Simulation summary

transition-state theory on HSE06-D3(BJ)//r²SCAN+rVV10 with a CCSD(T) cluster correction gives the reaction O-SiMeCl2* + NH3 → O-SiMeCl(NH2)* + HCl (co-reactant's ligand exchange; following O-H* + SiMeCl3 → O-SiMeCl2* + HCl; the grafted Si is bonded to one O of the surface) on α-cristobalite SiO2(101) with 4.9 single silanols per nm² (1.63 nm² cell) (remark: r2SCAN+rVV10 missed its lab check on barriers; the products lie above the transition state) a log10(r/s⁻¹) per free site from the gas at 1 Torr and 100 °C of -2.3, a log10(r/s⁻¹) per free site from the gas at 1 Torr and 200 °C of -1.7, a log10(r/s⁻¹) per free site from the gas at 1 Torr and 300 °C of -1.2, a log10(r/s⁻¹) per free site from the gas at 1 Torr and 400 °C of -0.9, a log_10 k(100 °C) for barrier crossing by the adsorbed reactant (k in s⁻¹) of -0.4 and a log_10 k(200 °C) for barrier crossing by the adsorbed reactant (k in s⁻¹) of 1.9. transition-state theory on HSE06-D3(BJ)//r²SCAN+rVV10 with a ωB97M-V cluster correction gives the reaction C2H4(g) → C2H4* (addition to dangling bonds; one C atom bonds to each site) at the two atoms of the upper terrace's last dimer (bare Si and bare Si) on stepped Si(001)-(2×1) with rebonded SB steps, H-terminated except at the reaction site (cell cross-section 4.73 nm² parallel to the surface) (remark: r2SCAN+rVV10 missed its lab check on barriers) a log10(rate/s⁻¹) per free site from the gas at 1 Torr, 400 °C of 4.0, a log10(rate/s⁻¹) per free site from the gas at 1 Torr, 600 °C of 3.6, a log10(rate/s⁻¹) per free site from the gas at 1 Torr, 800 °C of 3.3, a log10(rate/s⁻¹) per free site from the gas at 1 Torr, 1000 °C of 3.2, a base-10 logarithm of the rate constant (s⁻¹) at 400 °C, with the adsorbed state as the initial state of 11.6 and a base-10 logarithm of the rate constant (s⁻¹) at 600 °C, with the adsorbed state as the initial state of 11.8. transition-state theory on r²SCAN+rVV10 gives the reaction SiH2Cl2 → SiH2Cl* + Cl* (dissociative adsorption) on clean Ge(100)-p(2×2) with buckled dimers (cell cross-section 1.28 nm² parallel to the surface) (remark: this method missed its lab check on barriers; a barrierless path may exist) a log10(rate/s⁻¹) per free site from the gas at 1 Torr, 100 °C of 2.7, a log10(rate/s⁻¹) per free site from the gas at 1 Torr, 200 °C of 2.3, a log10(rate/s⁻¹) per free site from the gas at 1 Torr, 300 °C of 2.0, a log10(rate/s⁻¹) per free site from the gas at 1 Torr, 400 °C of 1.9, a base-10 logarithm of the rate constant (s⁻¹) at 100 °C, with the adsorbed state as the initial state of 8.3 and a base-10 logarithm of the rate constant (s⁻¹) at 200 °C, with the adsorbed state as the initial state of 9.0. transition-state theory on rev-vdW-DF2//r²SCAN+rVV10 predicts that the etch step (*N)SiF3 + CF4(g) → *N(CF3) + SiF4(g) (CF4 breaking the last Si-N back bond; once the site has reacted with 2 HF) on amorphous Si₃N₄ with surface concentrations [F] = 4.3 nm⁻² and [NH] = 4.3 nm⁻² (reacting Si initially has nearest neighbors F at 1.57, 1.58 and 1.58 Å and N at 1.67 Å and loses its bond to the one at 1.67 Å, 1.16 nm² cell) (remark: r2SCAN+rVV10 missed its lab check on barriers; a structure isn't fully relaxed; its edge-sharing tetrahedra may be unusually reactive; one patch of a glass that a learned potential made; one site of one small amorphous model; the surface is metastable, as it has a lower form) has a log10(r/s⁻¹) for barrier crossing per vacant site from the gas at 1 Torr and 25 °C of -50.5, a log10(r/s⁻¹) for barrier crossing per vacant site from the gas at 1 Torr and 250 °C of -28.1, a log10(r/s⁻¹) for barrier crossing per vacant site from the gas at 1 Torr and 600 °C of -15.9, a log10 of the forward rate constant (s⁻¹) at 25 °C, starting from the adsorbed reactant of -45.2, a log10 of the forward rate constant (s⁻¹) at 250 °C, starting from the adsorbed reactant of -21.0 and a log10 of the forward rate constant (s⁻¹) at 600 °C, starting from the adsorbed reactant of -8.1. transition-state theory on r²SCAN+rVV10 gives the reaction GeH4(g) → GeH3* + H* (dissociative adsorption; GeH3 goes to the Ga atom and H to the As atom) at two bonded surface atoms (bare Ga and bare As) on clean GaAs (110) facet (cell cross-section 1.35 nm² parallel to the surface) (remark: this method missed its lab check on barriers) a log10(rate/s⁻¹) per free site from the gas at 1 Torr, 400 °C of -2.6, a log10(rate/s⁻¹) per free site from the gas at 1 Torr, 550 °C of -1.4, a log10(rate/s⁻¹) per free site from the gas at 1 Torr, 700 °C of -0.6, a base-10 logarithm of the rate constant (s⁻¹) at 400 °C, with the adsorbed state as the initial state of 4.3, a base-10 logarithm of the rate constant (s⁻¹) at 550 °C, with the adsorbed state as the initial state of 5.8 and a base-10 logarithm of the rate constant (s⁻¹) at 700 °C, with the adsorbed state as the initial state of 6.9. transition-state theory on HSE06-D3(BJ)//r²SCAN+rVV10 predicts that the etch step H(g) → H (on its neighbour Si), with the surface's Si-Si parted (the first reaction of H• near the Si-Si back bond of (*GeCl)(*Si)2SiCl) on Si₀.₅Ge₀.₅(100)-(2×1) slab with every dimer atom bonded to a single Cl (near the site: one Si atom starts bonded to Si at 2.36, Si at 2.36, Si at 2.39, Ge at 2.41 Å, 1.22 nm² cell) (remark: this method missed its lab check on barriers; another bond may react more easily; one random arrangement of the alloy; semilocal DFT tends to lower or remove radicals' barriers; the saddle may be that of another motion) has a log10(rate/s⁻¹) per free site, from the gas at 1 Torr and 25 °C of 4.5, a log10(rate/s⁻¹) per free site, from the gas at 1 Torr and 250 °C of 4.8 and a log10(rate/s⁻¹) per free site, from the gas at 1 Torr and 600 °C of 5.0.